Crystal, Space group, Case, Functional, Remark, Result
hexagonal Ga2Al2BaO7, P6_3/m, at 4.5 GPa, HSE, -, elastic constant C13 100.4 GPa; elastic constant C33 343.0 GPa; elastic constant C44 79.62 GPa; Poisson's ratio (Hill average) 0.298; longitudinal speed of sound in a polycrystal 7.483 km/s; transverse speed of sound in a polycrystal 4.011 km/s
SrSi4O9, P-6c2, -, GGA-PBEsol, -, elastic constant C13 96.34 GPa; elastic constant C33 311.8 GPa; elastic constant C44 66.02 GPa; Poisson's ratio (Hill average) 0.277; longitudinal speed of sound in a polycrystal 8.309 km/s; transverse speed of sound in a polycrystal 4.617 km/s
rhombohedral CdMgC2N4, R-3m, -, GGA-PBEsol, -, elastic constant C13 76.41 GPa; elastic constant C33 319.0 GPa; elastic constant C44 7.41 GPa; Poisson's ratio (Hill average) 0.387
CdSnTe2, P4/mmm, -, DFT-LDA, -, elastic constant C13 21.43 GPa; elastic constant C33 133.0 GPa; elastic constant C44 16.14 GPa; Poisson's ratio (Hill average) 0.296; longitudinal speed of sound in a polycrystal 3.647 km/s; transverse speed of sound in a polycrystal 1.964 km/s
Fe2PtPdNi2, P4/mmm, -, HSE, doubtful: it relaxed to a cell whose proportions differ from the given one's by over 8%, elastic constant C13 163.6 GPa; elastic constant C33 210.3 GPa; elastic constant C44 92.06 GPa; largest spin moment on one atom 3.534 μB; Poisson's ratio (Hill average) 0.344; longitudinal speed of sound in a polycrystal 4.835 km/s
tetragonal Ir4MnGe6, I-42m, -, r²SCAN, not the ground state, elastic constant C13 109.4 GPa; elastic constant C33 287.9 GPa; elastic constant C44 80.42 GPa; largest spin moment on one atom 4.545 μB; Poisson's ratio (Hill average) 0.305; longitudinal speed of sound in a polycrystal 4.941 km/s
rhombohedral RhKSe2, R-3m, -, GGA-PBEsol, -, elastic constant C13 36.03 GPa; elastic constant C33 67.48 GPa; elastic constant C44 28.71 GPa; Poisson's ratio (Hill average) 0.276; longitudinal speed of sound in a polycrystal 4.205 km/s; transverse speed of sound in a polycrystal 2.341 km/s
rhombohedral HgCd4STe4, R3m, -, r²SCAN, -, elastic constant C13 29.08 GPa; elastic constant C33 71.25 GPa; elastic constant C44 12.31 GPa; Poisson's ratio (Hill average) 0.350; longitudinal speed of sound in a polycrystal 3.215 km/s; transverse speed of sound in a polycrystal 1.545 km/s
rhombohedral BiCa2I, R-3m, on the lattice of Sr2BiI, DFT-LDA, -, elastic constant C13 8.28 GPa; elastic constant C33 26.60 GPa; elastic constant C44 8.59 GPa; Poisson's ratio (Hill average) 0.243; longitudinal speed of sound in a polycrystal 2.622 km/s; transverse speed of sound in a polycrystal 1.527 km/s
trigonal ZnMg2CdS4, P3m1, -, GGA-PBEsol, -, elastic constant C13 44.59 GPa; elastic constant C33 106.7 GPa; elastic constant C44 16.61 GPa; Poisson's ratio (Hill average) 0.357; longitudinal speed of sound in a polycrystal 5.199 km/s; transverse speed of sound in a polycrystal 2.451 km/s
tetragonal PbFe7, I4/mmm, -, r²SCAN, -, elastic constant C13 120.9 GPa; elastic constant C33 179.3 GPa; elastic constant C44 67.33 GPa; largest spin moment on one atom 2.811 μB; Poisson's ratio (Hill average) 0.357; longitudinal speed of sound in a polycrystal 4.562 km/s
tetragonal Ga2TiMg, P4/mmm, -, GGA-PBEsol, -, elastic constant C13 59.70 GPa; elastic constant C33 177.4 GPa; elastic constant C44 69.10 GPa; Poisson's ratio (Hill average) 0.211; longitudinal speed of sound in a polycrystal 5.742 km/s; transverse speed of sound in a polycrystal 3.476 km/s
HfTaNb, P3m1, -, GGA-PBEsol, -, elastic constant C13 110.4 GPa; elastic constant C33 249.7 GPa; elastic constant C44 53.84 GPa; Poisson's ratio (Hill average) 0.362; longitudinal speed of sound in a polycrystal 4.103 km/s; transverse speed of sound in a polycrystal 1.908 km/s
tetragonal GaCo4Mg3, P4/mmm, -, r²SCAN, doubtful: it relaxed to a cell whose proportions differ from the given one's by over 8%, elastic constant C13 69.60 GPa; elastic constant C33 146.6 GPa; elastic constant C44 97.07 GPa; largest spin moment on one atom 1.605 μB; Poisson's ratio (Hill average) 0.197; longitudinal speed of sound in a polycrystal 5.722 km/s
hexagonal ordered Ga0.5Al0.5S, P-6m2, -, rev-vdW-DF2, -, elastic constant C13 10.47 GPa; elastic constant C33 38.35 GPa; elastic constant C44 10.26 GPa; Poisson's ratio (Hill average) 0.242
rhombohedral In4NaI5, R-3m, -, GGA-PBEsol, -, elastic constant C13 15.92 GPa; elastic constant C33 23.10 GPa; elastic constant C44 14.13 GPa; Poisson's ratio (Hill average) 0.325; longitudinal speed of sound in a polycrystal 2.364 km/s; transverse speed of sound in a polycrystal 1.204 km/s